Calculated properties

Crystal & Symmetry & Case & Theory & Remark & Result \\
\hline
Ti3Se2S4 & C2/m & at 2 GPa & HSE06+D3(BJ) & - & volume 18 Å³ per atom \\
hexagonal Ta$_4$Cu$_3$ & P6/mmm, #191 & - & PET-MAD-S 1.6 (machine-learned potential) & - & compression modulus 175 GPa \\
rhombohedral NaScS$_2$ & R3m, #160 & - & r²SCAN & - & mass per unit volume 2.685 g/cm³; average nearest-neighbor distance 2.662 angstrom; cell length a 3.738 angstrom; lattice constant c 20.25 angstrom; avg. NN distance at the Sc site (6 neighbors) 2.597 angstrom \\
monoclinic Ca$_2$Os$_2$Ge$_2$C & C2/m, #12 & shear strain of +3.6% between the [010] and [001] directions & LDA & - & DOS near E$_F$ (about ±0.2 eV) 0.347 states/eV per atom \\
cubic RhCuAl$_2$ & Fm$\bar{3}$m, #225 & - & vdW-DF3-opt2 & - & computed band gap E$_g$ 0.0 eV \\
rhombohedral Pb$_5$SSe$_3$Te & R3m, #160 & - & r²SCAN & doubtful & m$_e$* 0.15 m_e \\
orthorhombic SiGe & Fmmm, #69 & - & r²SCAN & - & cell length a 3.916 angstrom; lattice constant b 9.496 angstrom; lattice constant c 9.708 angstrom; mass per unit volume 3.706 g/cm³; average nearest-neighbor distance 2.390 angstrom; shortest center-to-vertex distance in the Ge coordination polyhedron 2.426 angstrom \\
trigonal K$_2$GaO$_2$F & P$\bar{3}$m1, #164 & - & HSE06 & - & m$_e$* 0.40 m_e \\